Calculated properties

Ti3VO8 [C222] / LDA / net moment: 0.1 μB/atom